F-43m SiGe with [Mn_Ge] = 1.5×10²¹ cm⁻³ (6.25% of Ge sites) (ordered alloy phase, periodic dopants in the neutral charge state, undoped r2SCAN lattice vectors, spin-orbit effects omitted) was studied in r2SCAN meta-GGA (remark: not checked against measurements; its carriers are neither clearly free nor bound; the valence band edge is ill-defined), where its mean majority-channel Mn-d state energy in the valence band, E − E_VBM equals -0.030 eV, its bottom of the majority-spin Mn d level in the valence band (above the valence band edge) equals -0.25 eV, its upper bound of the majority-spin Mn d resonance in the valence band relative to the VBM equals 0.39 eV, its majority-spin Mn d-level occupancy in the VB equals 61 % and its share on Mn of the majority-spin Mn d level in the valence band equals 32 %.